Computed values

1. aqueous [GeCl3(OH)], tetrahedral, singlet: B3LYP-D4/C-PCM with 12 explicit outer waters (remark: a structure keeps a stray imaginary mode) average Ge–Cl bond length 2.152 Å, mean germanium–oxygen distance for coordinated OH⁻ 1.747 Å, hydrogen-bond number NHB (donor: solute, acceptor: outer waters) 1, number of hydrogen bonds accepted from outer-sphere water molecules 2